r²SCAN gives B11 TiAg [P4/nmm] (+0.8% (110) biaxial strain) a unit-cell parameter a of 2.896 angstrom, a c-axis length of 8.214 angstrom, a crystallographic density Dx of 7.507 g cm⁻³, a mean NN distance of 2.838 angstrom, a minimum first-shell coordination distance d_min of Ag of 2.896 angstrom and a longest Ag–neighbour distance in the first coordination sphere of 2.954 angstrom. As measured, unstrained TiAg (tP4, P4/nmm) has a = 4.11 Å.
PBEsol predicts that CdHg₃Se₄ [P4̄3m] (-1.5% (001) biaxial strain) has a volume per atom of 28.6 Å³/atom.
PET-OMAD-S+D3(BJ) (machine-learned potential) predicts that monoclinic InSe [C2/m] (+2.25% [010] uniaxial strain, lateral dimensions fixed) has a frequency of the lowest Γ-point optical mode (negative values denote imaginary frequencies) of 45.14 cm⁻¹.
PET-MAD-S 1.6 (machine-learned potential) gives Ru₂SnSeS₂ [Pc] a volume per atom of 17.9 Å³/atom.